Relaxed structures from a DFT study of an N vacancy near the interface of Al2O3 on Al0.25Ga0.75N(0001)

They can include metastable forms and reference structures, such as a clean host or a free molecule. Learned potentials proposed many of the starting structures, and made any amorphous part.

A periodic cell (Al142Ga112H8N149O158, net moment 1 μB), relaxed in HSE06:
569
Lattice="11.037 11.47 0 -11.92 11.47 0 -0.3357 -0.4538 23.5157" pbc="T T T"
N -8.458 12.347 0.002
N 3.042 12.357 0.021
N 5.13 14.647 0.049
N 2.498 3.997 0.108
N -0.545 4.799 0.12
N -3.645 5.499 0.075
N 0.792 10.099 0.072
N 2.085 15.47 0.123
N -0.973 16.267 0.118
N -4.098 16.927 0.105
N 0.345 21.553 0.065
N 0.337 1.678 0.202
N 4.703 6.288 0.206
N -4.564 8.602 0.193
N 6.911 8.57 0.205
N -0.099 13.162 0.209
N -3.228 13.897 0.174
N 8.272 13.865 0.158
N 4.265 17.762 0.211
N 1.726 7.085 0.287
N -1.449 7.856 0.336
N -7.537 9.333 0.257
N 3.94 9.328 0.26
N -2.382 10.947 0.349
N 9.103 10.912 0.332
N -5.39 11.644 0.32
N 6.086 11.623 0.329
N 1.29 18.553 0.287
N -1.892 19.3 0.333
Ga -4.692 15.156 0.631
Ga 4.282 4.466 0.745
Al -6.776 12.916 0.701
Al 4.728 12.925 0.732
Ga -9.757 13.646 0.716
Ga 1.735 13.652 0.729
Ga 6.9 15.191 0.691
Ga -1.015 3.007 0.755
Ga 1.205 5.257 0.804
Ga -1.919 6.009 0.814
Ga -4.946 6.771 0.785
Ga -8.928 10.619 0.758
Ga 2.561 10.625 0.765
Ga -0.531 11.35 0.817
Ga -1.456 14.488 0.763
Ga 3.876 15.934 0.771
Ga 0.779 16.726 0.81
Ga -2.36 17.455 0.82
Ga -5.387 18.206 0.807
Ga -0.976 22.804 0.81
Al 3.481 7.572 0.851
Ga 0.348 8.359 0.858
Ga -2.822 9.11 0.909
Ga 8.658 9.083 0.906
Al -5.82 9.846 0.865
Al 5.66 9.822 0.871
Al -3.653 12.223 0.91
Al 7.833 12.183 0.886
Al 3.042 19.047 0.852
Ga -0.097 19.816 0.857
N -6.769 12.854 2.646
N -0.972 2.974 2.708
N 4.296 4.491 2.703
N -4.957 6.809 2.741
N 3.405 7.553 2.738
N -8.935 10.671 2.719
N 2.551 10.666 2.727
N 4.731 12.856 2.678
N -9.781 13.639 2.692
N 1.717 13.64 2.705
N -1.383 14.454 2.71
N 6.953 15.199 2.691
N 3.878 15.962 2.731
N 2.961 19.039 2.739
N 1.231 5.304 2.757
N -1.874 6.027 2.768
N 0.391 8.312 2.798
N -2.76 9.124 2.825
N 8.721 9.082 2.822
N -5.814 9.91 2.75
N 5.667 9.862 2.758
N -0.533 11.381 2.759
N 10.939 11.369 2.752
N 7.796 12.149 2.764
N -3.688 12.253 2.788
N 0.813 16.778 2.762
N -2.282 17.487 2.769
N -5.354 18.181 2.763
N -0.048 19.78 2.798
Ga -6.226 14.682 3.183
Ga 2.54 3.971 3.339
Ga 4.763 6.267 3.35
Ga -7.609 9.378 3.346
Al 6.061 11.638 3.341
Al -5.42 11.681 3.337
Al -8.488 12.407 3.329
Al 3.003 12.399 3.34
Ga 5.197 14.66 3.321
Ga 2.114 15.447 3.348
Ga 0.354 1.698 3.351
Ga -0.537 4.753 3.38
Ga -3.652 5.508 3.359
Al 1.682 7.044 3.374
Ga -1.417 7.824 3.384
Ga 6.963 8.533 3.412
Ga -4.528 8.592 3.408
Ga 3.867 9.359 3.352
Ga 0.805 10.12 3.402
Ga -2.327 10.937 3.4
Ga 9.156 10.884 3.395
Ga -0.071 13.173 3.362
Ga 8.287 13.945 3.354
Ga -3.186 14.092 3.412
Ga -0.949 16.224 3.39
Ga -4.012 16.851 3.411
Ga 4.312 17.758 3.354
Al 1.246 18.521 3.378
Ga -1.849 19.278 3.39
Ga 0.364 21.588 3.398
N 6.082 11.645 5.242
N -5.394 11.654 5.237
N -8.511 12.375 5.246
N -6.24 14.696 5.198
N 0.313 1.723 5.31
N -2.695 2.475 5.314
N 2.55 3.976 5.29
N -0.55 4.708 5.34
N -3.666 5.546 5.313
N -6.681 6.317 5.312
N 4.8 6.314 5.307
N 1.667 7.036 5.273
N -1.443 7.843 5.335
N -7.635 9.393 5.297
N 3.841 9.384 5.302
N -10.649 10.132 5.344
N 0.826 10.13 5.347
N -2.304 10.846 5.35
N 9.174 10.837 5.348
N 2.967 12.366 5.258
N -0.12 13.195 5.32
N 5.206 14.683 5.281
N 2.109 15.447 5.302
N 1.23 18.51 5.277
N -1.877 19.31 5.341
N -4.489 8.568 5.359
N 6.992 8.558 5.361
N -3.119 13.944 5.368
N -0.98 16.179 5.351
N -4.094 17.024 5.359
Ga 2.099 2.194 5.938
Al -0.974 2.959 5.944
Ga -4.061 3.735 5.916
Ga 4.339 4.498 5.859
Ga 1.228 5.253 5.945
Ga -1.872 6.029 5.919
Al -4.945 6.81 5.909
Al 6.533 6.807 5.916
Ga -8.044 7.587 5.914
Ga 3.432 7.577 5.913
Ga 0.35 8.329 5.935
Al -2.742 9.092 5.929
Al 8.738 9.084 5.934
Ga -5.845 9.877 5.91
Ga 5.635 9.865 5.912
Al -8.922 10.639 5.919
Al 2.554 10.631 5.925
Ga 7.846 12.149 5.924
Ga -3.631 12.152 5.932
Ga -6.733 12.92 5.867
Ga 4.739 12.897 5.9
Ga 1.664 13.663 5.949
Ga -4.495 15.206 5.927
Ga 3.885 15.978 5.891
Ga -2.298 17.501 5.939
Ga -0.087 19.802 5.939
Ga -0.088 -0.079 5.961
Ga -0.528 11.394 5.966
Al -1.398 14.432 5.967
Ga 0.793 16.727 5.955
N 4.279 4.492 7.81
N -4.94 6.811 7.798
N 6.535 6.81 7.804
N -2.72 9.103 7.827
N 8.758 9.1 7.831
N -8.905 10.613 7.821
N 2.572 10.608 7.826
N -6.753 12.927 7.829
N 3.835 15.968 7.833
N -0.053 -0.048 7.919
N 2.062 2.23 7.916
N -0.976 2.907 7.856
N -4.036 3.703 7.87
N 1.257 5.227 7.921
N -1.855 6.014 7.862
N -8.039 7.627 7.868
N 3.437 7.621 7.866
N 0.353 8.317 7.885
N -5.889 9.882 7.859
N 5.59 9.877 7.861
N -0.493 11.422 7.924
N -3.631 12.176 7.892
N 7.847 12.177 7.884
N 4.724 12.917 7.853
N 1.625 13.7 7.927
N -1.408 14.38 7.875
N -4.481 15.172 7.879
N 0.82 16.7 7.932
N -2.291 17.485 7.878
N -0.086 19.79 7.888
Ga -6.714 6.302 8.413
Ga 4.761 6.294 8.408
Ga -4.513 8.624 8.435
Ga 6.965 8.62 8.44
Ga -6.289 14.708 8.438
Ga 5.191 14.707 8.438
Al 0.335 1.692 8.538
Al -2.725 2.451 8.457
Al 2.58 3.972 8.467
Ga -0.566 4.72 8.5
Ga -3.632 5.526 8.465
Ga 1.684 7.054 8.503
Ga -1.417 7.796 8.502
Al -7.616 9.383 8.464
Al 3.862 9.378 8.466
Ga -10.662 10.1 8.534
Ga 0.814 10.096 8.536
Ga -2.279 10.889 8.502
Ga 9.2 10.888 8.499
Ga -5.418 11.67 8.494
Ga 6.064 11.663 8.5
Ga -8.515 12.399 8.497
Ga 2.961 12.392 8.51
Al -0.102 13.161 8.55
Al -3.164 13.921 8.459
Al 2.139 15.442 8.482
Ga -1.002 16.193 8.515
Ga -4.073 16.996 8.467
Ga 1.246 18.528 8.508
Ga -1.854 19.269 8.51
N -2.697 2.473 10.341
N -6.703 6.281 10.333
N 4.773 6.277 10.33
N -3.138 13.944 10.344
N 2.658 3.983 10.382
N -3.663 5.539 10.415
N -4.535 8.702 10.37
N 6.944 8.701 10.374
N -7.619 9.417 10.362
N 3.859 9.414 10.364
N -2.258 10.886 10.449
N 9.221 10.886 10.447
N -6.314 14.742 10.374
N 5.168 14.742 10.375
N 2.217 15.452 10.393
N -4.104 17.009 10.417
N 0.309 1.685 10.491
N -0.598 4.701 10.472
N 1.698 7.029 10.478
N -1.412 7.762 10.45
N -10.622 10.047 10.5
N 0.856 10.044 10.502
N -5.457 11.681 10.458
N 6.025 11.677 10.463
N -8.546 12.365 10.47
N 2.932 12.362 10.481
N -0.131 13.153 10.5
N -1.037 16.172 10.484
N 1.259 18.501 10.483
N -1.852 19.234 10.456
Ga -4.069 3.718 10.916
Ga 1.239 5.2 10.886
Ga -4.511 15.188 10.915
Ga 0.8 16.672 10.894
Al -1.016 2.935 11.039
Al 4.386 4.562 10.985
Ga -4.969 6.87 10.955
Ga 6.508 6.867 10.956
Ga -7.976 7.601 10.968
Ga 3.501 7.597 10.966
Ga -2.726 9.11 10.998
Ga 8.752 9.11 11
Al -5.88 9.912 10.982
Al 5.599 9.909 10.986
Ga -6.793 12.986 11.024
Ga 4.688 12.985 11.026
Al -1.457 14.404 11.043
Al 3.948 16.034 10.986
Ga 2.09 2.233 11.059
Ga 0.345 8.256 11.143
Al -8.919 10.606 11.105
Al 2.559 10.602 11.11
Ga -3.635 12.162 11.052
Ga 7.846 12.161 11.053
Ga 1.65 13.701 11.068
Ga -0.095 19.728 11.145
Ga -1.936 6.013 11.168
Ga -11.973 11.289 11.18
Ga -0.495 11.287 11.184
Ga -2.377 17.483 11.172
H -3.602 12.189 12.592
H 7.885 12.193 12.593
O 1.156 4.989 12.717
O 6.608 7.348 12.721
O -4.868 7.351 12.72
O -6.14 9.909 12.724
O 5.337 9.906 12.727
O -4.584 14.836 12.748
O 6.897 14.837 12.749
O 0.719 16.459 12.723
O -7.592 7.481 12.77
O 3.885 7.479 12.769
O -2.399 8.96 12.821
O -7.18 13.49 12.843
O 4.301 13.492 12.845
O -7.184 16.229 12.752
O 4.299 16.231 12.752
O -2.843 20.43 12.823
O -1.071 2.977 12.866
O -8.882 10.79 12.902
O 2.597 10.788 12.907
O -1.512 14.446 12.87
O 1.881 2.428 12.985
O -2.47 6.113 13.004
O 0.241 7.874 13.046
O -0.234 10.727 12.99
O 1.44 13.897 12.991
O -2.913 17.582 13.006
O -0.2 19.343 13.049
O -0.677 22.198 12.988
Al -3.311 7.649 13.555
Al -6.228 14.85 13.626
Al 5.253 14.852 13.627
Al -3.755 19.117 13.555
Al -2.719 2.847 13.747
Al 0.515 3.56 13.664
Al -6.146 8.294 13.689
Al 5.33 8.292 13.691
Al -3.163 14.317 13.747
Al 0.073 15.03 13.667
Al 3.998 6.041 13.795
Al 0.837 6.37 13.783
Al -7.308 10.733 13.829
Al 4.17 10.731 13.832
Al 3.558 17.512 13.795
Al 0.398 17.84 13.787
Al -0.895 9.195 13.944
Al -1.337 20.665 13.943
Al -8.592 13.626 13.98
Al 2.889 13.628 13.983
Al -10.335 11.152 14.19
Al 1.144 11.153 14.192
O -0.365 5.356 14.596
O 2.413 6.169 14.645
O -3.224 12.747 14.622
O 8.253 12.747 14.623
O -0.806 16.825 14.597
O 1.975 17.638 14.647
Al -2.145 5.705 14.792
O -4.504 8.562 14.75
O 6.973 8.558 14.752
O -6.372 11.869 14.814
O 5.107 11.868 14.815
O -7.765 14.988 14.847
O 3.714 14.993 14.847
Al -2.587 17.173 14.793
O -6.366 6.781 14.91
O 5.11 6.779 14.911
O -7.226 9.305 14.861
O 4.252 9.303 14.865
O -2.452 3.954 15.048
O -1.882 7.6 14.988
O -8.816 12.153 14.991
O 2.663 12.155 14.995
O -2.895 15.424 15.048
O -2.326 19.068 14.989
O 0.445 0.797 15.068
O 0.751 9.647 15.125
O -1.994 10.194 15.113
O 9.485 10.193 15.114
O 0.004 12.268 15.068
O -5.222 14.377 15.081
O 6.255 14.378 15.084
O 0.308 21.115 15.122
Al -1.747 11.916 15.26
Al 9.73 11.915 15.259
O 0.841 3.35 15.399
Al -4.87 12.552 15.433
Al 6.608 12.551 15.435
O 0.402 14.82 15.401
O -3.954 5.85 15.533
O -4.396 17.319 15.538
Al -3.463 9.541 15.836
Al 8.016 9.537 15.835
Al -4.962 7.24 16.004
Al 6.514 7.238 16.006
Al -3.975 4.137 16.18
Al -4.418 15.605 16.181
Al -0.12 4.741 16.327
Al -0.558 16.209 16.328
Al 2.359 6.345 16.415
O -4.201 11.008 16.404
O 7.276 11.004 16.402
Al -7.403 12.219 16.354
Al 4.076 12.218 16.354
Al 1.92 17.813 16.417
Al -7.446 9.023 16.549
Al 0.547 1.931 16.557
Al 4.031 9.025 16.554
Al 0.11 13.399 16.559
Al -7.57 15.32 16.591
Al 3.913 15.323 16.589
O -8.96 8.095 16.723
O 2.516 8.098 16.728
O -1.168 1.284 16.779
O -1.732 5.69 16.82
Al 0.989 9.105 16.774
O -1.607 12.754 16.781
O -2.169 17.157 16.819
Al 0.546 20.567 16.769
O 0.744 6.139 16.865
Al -1.833 7.471 16.908
O 0.305 17.608 16.865
Al -2.277 18.936 16.906
O -3.49 8.174 16.977
O -5.765 12.8 17.032
O 5.714 12.794 17.035
O -3.932 19.642 16.979
O -8.106 13.726 17.14
O 3.379 13.729 17.138
O -6.166 7.943 17.221
O 5.31 7.943 17.224
O -5.992 15.877 17.232
O 5.49 15.881 17.231
O 3.267 5.109 17.286
O -0.673 8.776 17.303
O -7.524 10.653 17.293
O 3.951 10.655 17.299
O 2.83 16.578 17.289
O -1.116 20.237 17.3
O -0.212 3.412 17.552
O -0.646 14.88 17.555
O -2.99 3.702 17.667
O -3.427 15.17 17.664
Al 6.722 11.741 17.927
Al -4.754 11.751 17.927
Al -1.873 2.381 17.951
O -10.415 12.799 18.004
O 1.067 12.796 18.003
Al -2.308 13.851 17.953
O -9.922 9.794 18.357
O 1.558 9.8 18.366
Al -2.405 5.245 18.557
O -3.433 12.571 18.649
O 8.043 12.565 18.645
Al -2.84 16.71 18.555
Al -8.686 13.694 18.813
Al 2.82 13.702 18.815
O -1.759 7.119 18.861
Al -6.416 7.584 18.944
Al 5.058 7.582 18.946
O -2.2 18.579 18.863
Al -1.206 9.212 18.976
Al -6.042 16.016 19.049
Al -1.648 20.674 18.972
O -5.582 10.707 19.088
O 5.898 10.694 19.089
Al -10.409 11.374 19.095
Al 1.074 11.384 19.105
Al 5.442 16.016 19.051
O 2.087 3.598 19.21
Al 2.913 5.221 19.241
O -2.801 10.02 19.227
O 8.675 10.008 19.232
Al -7.402 10.563 19.208
Al 4.077 10.565 19.215
O -0.64 10.926 19.189
O 1.66 15.06 19.218
Al 2.481 16.689 19.246
O -1.087 22.391 19.169
Al 0.259 3.369 19.337
O 4.636 5.919 19.299
O -7.746 8.727 19.262
O 3.732 8.728 19.268
Al -0.168 14.833 19.338
O 4.203 17.391 19.302
O 1.67 6.565 19.363
O 1.235 18.03 19.359
O -0.936 2.062 19.482
O -0.849 4.847 19.497
Al 1.932 8.367 19.535
O -8.537 11.978 19.458
O 2.951 11.992 19.472
O -1.371 13.533 19.485
O -7.15 14.665 19.528
O 4.339 14.665 19.533
O -1.282 16.31 19.499
Al 1.494 19.833 19.528
O -3.958 5.121 19.577
Al -2.082 11.863 19.575
Al 9.395 11.858 19.568
O -4.398 16.582 19.57
Al -0.199 6.576 19.699
Al -4.378 9.61 19.735
Al 7.098 9.592 19.737
Al -0.634 18.041 19.695
O -4.999 8.022 19.817
O 6.482 8.002 19.818
O 0.103 8.432 19.968
O -0.333 19.897 19.958
O -10.357 11.106 21.009
O 1.135 11.125 21.023
O 0.521 3.534 21.215
O 3.034 5.032 21.174
O -7.512 10.526 21.188
O 3.973 10.527 21.194
O -5.216 13.501 21.22
O 6.258 13.467 21.227
O 0.099 14.998 21.221
O 2.596 16.508 21.177
O -9.441 8.579 21.348
O -2.648 12.007 21.303
O 8.832 11.988 21.294
O 2.034 8.59 21.353
O -8.572 13.657 21.383
O 2.956 13.67 21.431
Al -6.733 14.322 21.386
Al 4.773 14.324 21.42
O 5.34 16.148 21.429
O -6.14 16.155 21.415
O -2.563 3.764 21.482
Al -3.903 5.046 21.518
O -0.688 6.289 21.462
O -4.257 9.681 21.506
O 7.22 9.656 21.509
Al -8.766 11.834 21.536
O -2.993 15.239 21.482
Al -4.346 16.498 21.496
O -1.118 17.755 21.459
O -3.477 6.845 21.613
O -6.668 7.556 21.606
O 4.805 7.555 21.605
O -1.473 9.207 21.643
Al 0.461 9.523 21.636
Al 2.733 11.843 21.552
O -3.922 18.287 21.627
O -1.915 20.651 21.63
Al 0.018 20.974 21.629
Al 2.213 3.551 21.739
Al -0.909 4.467 21.719
Al -1.334 15.935 21.718
Al -4.869 7.996 21.763
Al 6.607 7.974 21.77
Al -3.604 13.519 21.778
Al 7.874 13.503 21.778
Al 1.792 15.024 21.753
Al 4.454 5.809 21.854
Al -7.821 8.921 21.905
Al 3.657 8.921 21.908
Al 4.017 17.281 21.859
Al -1.868 7.466 22.025
Al -2.75 10.405 22.044
Al 8.732 10.383 22.028
Al -2.31 18.916 22.024
H -0.009 1.202 22.699
H -0.438 12.686 22.706
H 1.361 6.658 22.784
H 5.777 11.145 22.82
H -5.672 11.159 22.814
H 0.926 18.124 22.784
N -6.772 14.176 23.461
